DFT results

Formula & Symmetry & Functional & Result \\
\hline
Ti4Ge2N3 & Cmce & r²SCAN & density 5.85 g/cm³; energy above competing phases 111 meV/atom; cohesive energy 5.88 eV/atom; states at Fermi level 0.38 per eV per atom \\
BeZrTe & Cmcm & r²SCAN & density 5.96 g/cm³; energy above competing phases 5 meV/atom; cohesive energy 4.67 eV/atom; states at Fermi level 0.23 per eV per atom \\
BaPtSb & P213 & r²SCAN & density 8.37 g/cm³; energy above competing phases 30 meV/atom; cohesive energy 4.48 eV/atom; states at Fermi level 0.27 per eV per atom \\
MnSc₃AlHf₂Nb₅O₂₄ & P-1 & r²SCAN & density 5.74 g/cm³; energy above competing phases 27 meV/atom; cohesive energy 6.90 eV/atom \\